Computed values

We ran r²SCAN on Ga3AlBN5 (R3m) and found that its directional harmonic mean hole mass ⟨1/mh*⟩⁻¹ is 0.581 m_0.

We ran r²SCAN on V2GaS4 (I41/amd) (+2% uniaxial strain along [110]) and found that its magnetization M is 0.00 μB/atom.

We ran GGA-PBEsol on ZrGe (Pnma) and found that its bulk elastic modulus is 138 GPa.

When CsMg2Cd2As3 (P-4m2) is calculated with GGA-PBEsol, the average volume per atom is 26.5 Å^3/atom.